Simulation summary

At the CCSD(T)//ωB97X-D3(BJ) level, the gas-phase dissociative ionization e⁻ + AsMe3 → AsMe2 + CH3⁺ + 2 e⁻ (remark: not checked against measurements) shows a thermodynamic threshold energy at 0 K of 12.55 eV.

At the ωB97M-V//ωB97X-D3(BJ) level, the electron-induced heterolytic cleavage SnCl₂Br → SnCl₂⁺ + Br⁻ in the gas phase (remark: not checked against measurements) shows a thermodynamic threshold energy at 0 K of 7.98 eV.

According to PBE0-D3(BJ)//ωB97X-D3(BJ), the gas-phase electron-impact dissociative ionization OsO₂F + e⁻ → O⁺ + OsOF + 2e⁻ (remark: not checked against measurements) has a thermodynamic threshold energy at 0 K of 19.89 eV.

At the PBE0-D3(BJ)//ωB97X-D3(BJ) level, electron-induced dipolar dissociation (DD) of an isolated CaI molecule into Ca⁺ and I⁻ (remark: not checked against measurements) shows a thermodynamic threshold energy at 0 K of 6.00 eV.

At the B2GP-PLYP-D3(BJ)//ωB97X-D3(BJ) level, the gas-phase dissociative electron attachment e⁻ + MoCl4(OMe) → MoCl4⁻ + OCH3 (remark: not checked against measurements) shows a thermodynamic threshold energy at 0 K of -0.18 eV.

At the ωB97M-V//ωB97X-D3(BJ) level, the electron-induced heterolytic cleavage SiCl(NH₂)₃ → Si(NH₂)₃⁺ + Cl⁻ in the gas phase (remark: not checked against measurements) shows a thermodynamic threshold energy at 0 K of 6.84 eV.

According to r²SCAN-D4//ωB97X-D3(BJ), the gas-phase dissociative electron attachment e⁻ + GaMe(hfac) → GaMe + hfac⁻ (hfac: hexafluoroacetylacetonato) (remark: not checked against measurements) has a thermodynamic threshold energy at 0 K of -0.51 eV.

According to B2GP-PLYP-D3(BJ)//ωB97X-D3(BJ), the gas-phase ion-pair formation e⁻ + Pd(allyl) → Pd⁺ + allyl⁻ + e⁻ (remark: not checked against measurements) has a thermodynamic threshold energy at 0 K of 9.62 eV.

At the r²SCAN-D4//ωB97X-D3(BJ) level, the gas-phase ion-pair formation e⁻ + AlMe2(CH2tBu) → AlMe(CH2tBu)⁺ + CH3⁻ + e⁻ (remark: not checked against measurements) shows a thermodynamic threshold energy at 0 K of 9.16 eV.

At the B2GP-PLYP-D3(BJ)//ωB97X-D3(BJ) level, the gas-phase ion-pair formation e⁻ + MoCl2I → MoClI⁺ + Cl⁻ + e⁻ (remark: not checked against measurements) shows a thermodynamic threshold energy at 0 K of 8.70 eV.

At the r²SCAN-D4//ωB97X-D3(BJ) level, the gas-phase ion-pair formation e⁻ + MgCl(NMe2) → MgCl⁺ + NMe2⁻ + e⁻ (remark: not checked against measurements) shows a thermodynamic threshold energy at 0 K of 9.93 eV.

According to PBE0-D3(BJ)//ωB97X-D3(BJ), the gas-phase dissociative electron attachment e⁻ + Mo(NCMe) → Mo⁻ + MeCN (NCMe: acetonitrile) (remark: not checked against measurements) has a thermodynamic threshold energy at 0 K of 0.38 eV.

At the ωB97M-V//ωB97X-D3(BJ) level, the gas-phase ion-pair formation e⁻ + ZnMe(O2CH) → Zn(O2CH)⁻ (rearranged) + CH3⁺ + e⁻ (remark: not checked against measurements) shows a thermodynamic threshold energy at 0 K of 10.94 eV.

According to CCSD(T)//ωB97X-D3(BJ), the gas-phase dissociative electron attachment e⁻ + Nb(NtBu)H → NbH⁻ + NtBu (remark: not checked against measurements; some of this molecule's thresholds have a large triples correction; a ground state's spin is unsure) has a thermodynamic threshold energy at 0 K of 4.86 eV.

At the ωB97M-V//ωB97X-D3(BJ) level, the gas-phase ion-pair formation e⁻ + 4-MeOC6H4NH2 → C7H7O⁺ (SMILES COc1cc[c]cc1) + NH2⁻ + e⁻ (parent molecule: 4-methoxyaniline) (remark: not checked against measurements; a ground state's spin is unsure) shows a thermodynamic threshold energy at 0 K of 11.84 eV.

At the ωB97M-V//ωB97X-D3(BJ) level, the gas-phase dissociative ionization e⁻ + AlCl2(OSiH3) → AlCl2⁺ + SiH3O + 2 e⁻ (remark: not checked against measurements) shows a thermodynamic threshold energy at 0 K of 13.44 eV.

At the ωB97M-V//ωB97X-D3(BJ) level, the gas-phase dissociative ionization e⁻ + B(SiMe3)Cl2 → B(SiMe3)Cl⁺ + Cl + 2 e⁻ (remark: not checked against measurements) shows a thermodynamic threshold energy at 0 K of 11.33 eV.

At the ωB97M-V//ωB97X-D3(BJ) level, the gas-phase electron-impact dissociative ionization TiCl₄(OH₂) + e⁻ → H₂O⁺ + TiCl₄ + 2e⁻ (remark: not checked against measurements) shows a thermodynamic threshold energy at 0 K of 12.80 eV.

At the CCSD(T)//ωB97X-D3(BJ) level, the gas-phase dissociative electron attachment e⁻ + GeCl(OMe) → GeCl⁻ + OCH3 (remark: not checked against measurements) shows a thermodynamic threshold energy at 0 K of 2.70 eV.

At the B2GP-PLYP-D3(BJ)//ωB97X-D3(BJ) level, the reaction HfF(NH₃)(g) + e⁻ → Hf(NH₃)(g) + F⁻(g) (remark: not checked against measurements) shows a thermodynamic threshold energy at 0 K of 3.88 eV.

According to ωB97M-V//ωB97X-D3(BJ), the reaction ICN(g) + e⁻ → CI⁺(g) + N(g) + 2e⁻ (parent molecule: cyanogen iodide) (remark: unsure, as CCSD(T) disagrees) has a thermodynamic threshold energy at 0 K of 16.94 eV.

According to B2GP-PLYP-D3(BJ)//ωB97X-D3(BJ), the gas-phase dissociative electron attachment e⁻ + TeHPh → TePh⁻ + H (remark: not checked against measurements) has a thermodynamic threshold energy at 0 K of 0.50 eV.

According to CCSD(T)//ωB97X-D3(BJ), the gas-phase dissociative ionization e⁻ + MgCpH → MgCp + H⁺ + 2 e⁻ (remark: not checked against measurements) has a thermodynamic threshold energy at 0 K of 16.62 eV.

According to ωB97M-V//ωB97X-D3(BJ), the gas-phase ion-pair formation e⁻ + Zn(CH2Ph)Cl → ZnCl⁻ + CH2Ph⁺ + e⁻ (remark: not checked against measurements) has a thermodynamic threshold energy at 0 K of 7.65 eV.

According to r²SCAN-D4//ωB97X-D3(BJ), the gas-phase ion-pair formation e⁻ + SnMe(NMe2)3 → Sn(NMe2)3⁺ + CH3⁻ + e⁻ (remark: not checked against measurements) has a thermodynamic threshold energy at 0 K of 8.83 eV.

At the B2GP-PLYP-D3(BJ)//ωB97X-D3(BJ) level, the electron-induced heterolytic cleavage IrOI₂ → IrI₂⁺ + O⁻ in the gas phase (remark: not checked against measurements; a ground state's spin is unsure) shows a thermodynamic threshold energy at 0 K of 12.19 eV.

According to r²SCAN-D4//ωB97X-D3(BJ), the reaction AlFCl(g) + e⁻ → AlF⁺(g) + Cl(g) + 2e⁻ (remark: not checked against measurements) has a thermodynamic threshold energy at 0 K of 12.63 eV.

According to B2GP-PLYP-D3(BJ)//ωB97X-D3(BJ), the gas-phase dissociative ionization e⁻ + α-terpinene → C9H13 (SMILES C[CH]C1=CC=C(C)CC1) + CH3⁺ + 2 e⁻ (parent molecule: 1-isopropyl-4-methyl-1,3-cyclohexadiene) (remark: this method's mean absolute error is over its lab check's limit; spin-contaminated) has a thermodynamic threshold energy at 0 K of 12.60 eV.

According to ωB97M-V//ωB97X-D3(BJ), the gas-phase ion-pair formation e⁻ + GeH2(tBu) → GeH(tBu)⁺ + H⁻ + e⁻ (remark: not checked against measurements) has a thermodynamic threshold energy at 0 K of 9.35 eV.

At the ωB97M-V//ωB97X-D3(BJ) level, the reaction RuH₂(PF₃)₄(g) + e⁻ → RuH₂(PF₃)₃⁻(g) + PF₃(g) (remark: not checked against measurements) shows a thermodynamic threshold energy at 0 K of -0.34 eV.

According to ωB97M-V//ωB97X-D3(BJ), the gas-phase dissociative ionization e⁻ + Al(O2CH)3 → Al(O2CH)2⁺ + O2CH + 2 e⁻ (remark: not checked against measurements) has a thermodynamic threshold energy at 0 K of 12.12 eV.

According to B2GP-PLYP-D3(BJ)//ωB97X-D3(BJ), the gas-phase dissociative ionization e⁻ + Al(vinyl)Cl → AlCl⁺ + C2H3 + 2 e⁻ (remark: not checked against measurements) has a thermodynamic threshold energy at 0 K of 10.97 eV.